Q: What does DFT-PBE give for BaZnSbF in P4/nmm (on the lattice of BaZnAsF)?
A: The elastic constant C44 is 14.68 GPa, the polycrystalline Poisson's ratio ν (Hill average) is 0.366, the longitudinal acoustic velocity (polycrystalline average) is 3.854 km s⁻¹, the transverse sound velocity vt of the polycrystalline aggregate is 1.772 km s⁻¹ and the θD from elastic constants is 212.4 K.

Q: What does PET-OMat-S (machine-learned potential) give for C4CrTi2Zr in C2/m (+0.5% biaxial strain in the (001) plane)?
A: The E_strained − E_unstrained is 0.751 meV/atom and the average in-plane stress (σxx + σyy)/2 (tensile > 0) is 2.296 GPa.

Q: What does DFT (LDA) give for Co2Ag3Cu11 in P3m1 (-0.8% uniaxial strain along [0001])?
A: The volume per atom is 12 Å³ per atom.

Q: What does PBE+D3(BJ) give for Al4TeSeS2 in P3m1?
A: The volume per atom is 24 Å³ per atom.

Q: What does PBE0 give for HO2Sc in R-3m?
A: The calculated band gap is 6.5 eV.

Q: What does DFT-PBE give for AsBrNa4 in I4/mmm (-3% biaxial strain in the (001) plane, other dimensions held) (remark: doubtful; without LO-TO splitting)?
A: The maximum zone-center phonon frequency (no LO-TO splitting) is 228 cm^-1.

Q: What does DFT (LDA) give for AlB5N6 in Cm (-3.6% biaxial strain in the (100) plane)?
A: The volume per atom is 6 Å³ per atom.

Q: What does Tersoff (force field) give for GeSi3 in P3m1 (-0.8% uniaxial strain along [0001])?
A: The E_strained − E_unstrained is 0.688 meV/atom and the σ (uniaxial, tension positive) is -1.334 GPa.

Task: estimate the DFT (r2SCAN) result for HfO4Zr in Pmmn (+3% uniaxial strain along [010]).
Answer: volume per atom 11 Å³ per atom

Q: What does rev-vdW-DF2 give for GeSb4SnTe8 in P2/m (-0.75% uniaxial strain along [100])?
A: The unit-cell parameter a is 7.464 Å, the b lattice parameter is 4.333 Å, the lattice parameter c is 14.01 Å, the volumetric mass density is 6.333 g/cm^3, the mean nearest-neighbor separation is 3.028 Å and the shortest Sb–neighbor distance in the first coordination shell is 3.015 Å.

Q: What does PBE+D3(BJ) give for 1T-Te2Ti in P-3m1 (at 1 GPa)?
A: The unit-cell parameter a is 3.672 Å, the lattice parameter c is 6.313 Å, the volumetric mass density is 6.828 g/cm^3, the mean nearest-neighbor separation is 2.738 Å, the shortest Te–neighbor distance in the first coordination shell is 2.738 Å and the longest Te–X distance (X = first-shell neighbor) is 2.738 Å.
Experiment gives Te2Ti (P-3m1) at ambient pressure a = 3.763, c = 6.529 Å and a density of 6.24 g/cm³.

Task: estimate the PBE+D3(BJ) result for CGe2O2 in I-4m2 (-2.4% biaxial strain in the (001) plane, other dimensions held).
Answer: E_strained − E_unstrained 15.60 meV/atom and average in-plane stress (σxx + σyy)/2 (tensile > 0) -8.658 GPa

Q: What does HSE06@PBE give for BaCl6Sr2 in P-6 (-1.5% biaxial strain in the (0001) plane)?
A: The calculated band gap is 6.0 eV.

Q: What does DFT-PBEsol give for ferroelectric orthorhombic HfO2 (+2.4% biaxial strain in the (010) plane)?
A: The E_strained − E_unstrained is 14.97 meV/atom and the average in-plane stress (σxx + σyy)/2 (tensile > 0) is 8.920 GPa.

Q: What does DFT (LDA) give for GaGe2InTe5 in P3m1?
A: The E_form is -0.2 eV per atom.

Q: What does HSE06@PBE give for Ru4GeSi3 in R3 (+1% biaxial strain in the (0001) plane) (remark: doubtful: the step to a band edge, which was taken from another method's bands, may not hold here)?
A: The calculated band gap is 0.3 eV.